r2SCAN + spin-orbit coupling run on CsK2CuO2 [#58] finished: valence spin splitting = 0.00 meV, valence spin splitting coefficient α = 0.00 eV Å, conduction spin splitting = 0.00 meV, conduction spin splitting coefficient α = 0.00 eV Å
r2SCAN + spin-orbit coupling run on Ca2H3Br [#164] finished: valence spin splitting = 0.00 meV, valence spin splitting coefficient α = 0.00 eV Å, conduction spin splitting = 0.00 meV, conduction spin splitting coefficient α = 0.00 eV Å
r2SCAN + spin-orbit coupling run on La3YO6 [Ia-3] finished: valence spin splitting = 0.00 meV, valence spin splitting coefficient α = 0.00 eV Å, conduction spin splitting = 0.00 meV, conduction spin splitting coefficient α = 0.00 eV Å
r2SCAN + spin-orbit coupling run on AuSc3O6 [#2] finished: valence spin splitting = 0.00 meV, valence spin splitting coefficient α = 0.00 eV Å, conduction spin splitting = 0.00 meV, conduction spin splitting coefficient α = 0.00 eV Å
r2SCAN + spin-orbit coupling run on RbAu4TlP2 [#82] finished: valence spin splitting = 58 meV, valence spin splitting coefficient α = 0.31 eV Å, conduction spin splitting = 270 meV
r2SCAN + spin-orbit coupling run on Bi3ScS6 [#148] finished: valence spin splitting = 0.00 meV, valence spin splitting coefficient α = 0.00 eV Å, conduction spin splitting = 0.00 meV, conduction spin splitting coefficient α = 0.00 eV Å
r2SCAN + spin-orbit coupling run on ordered SnSe0.75S0.25 [#6] finished: valence spin splitting = 15 meV, conduction spin splitting = 15 meV
r2SCAN + spin-orbit coupling run on Rb6Br2Cl3F [#12] finished: valence spin splitting = 0.00 meV, valence spin splitting coefficient α = 0.00 eV Å, conduction spin splitting = 0.00 meV, conduction spin splitting coefficient α = 0.00 eV Å
r2SCAN + spin-orbit coupling run on SrCaCl2F2 [P4/nmm] finished: valence spin splitting = 0.00 meV, valence spin splitting coefficient α = 0.00 eV Å, conduction spin splitting = 0.00 meV, conduction spin splitting coefficient α = 0.00 eV Å
r2SCAN + spin-orbit coupling run on NaInF4 [#144] finished: valence spin splitting = 0.00 meV, conduction spin splitting = 0.00 meV
r2SCAN + spin-orbit coupling run on K3WO3F3 [#146] finished: valence spin splitting = 0.00 meV, conduction spin splitting = 0.00 meV, conduction spin splitting coefficient α = 0.06 eV Å
r2SCAN + spin-orbit coupling run on K4AgAt3 [#65] finished: valence spin splitting = 0.00 meV, valence spin splitting coefficient α = 0.00 eV Å, conduction spin splitting = 0.00 meV, conduction spin splitting coefficient α = 0.00 eV Å
r2SCAN + spin-orbit coupling run on MoSeBr [#216] finished: valence spin splitting = 110 meV, conduction spin splitting = 0.00 meV
r2SCAN + spin-orbit coupling run on CsMgSbS3 [#11] finished: valence spin splitting = 0.00 meV, valence spin splitting coefficient α = 0.00 eV Å, conduction spin splitting = 0.00 meV, conduction spin splitting coefficient α = 0.00 eV Å
r2SCAN + spin-orbit coupling run on Rb2TiMoN4 [#82] finished: valence spin splitting = 0.00 meV, conduction spin splitting = 0.00 meV
r2SCAN + spin-orbit coupling run on C19H13Cl2NO2S [#2] finished: valence spin splitting = 0.00 meV, valence spin splitting coefficient α = 0.00 eV Å, conduction spin splitting = 0.00 meV, conduction spin splitting coefficient α = 0.00 eV Å